Simulation summary

1T-hafnium disulfide, I_S by r2SCAN+rVV10 => shortest I–Hf bond length, q = +1 2.94 Å, I off-site displacement, q = +1 0.36 Å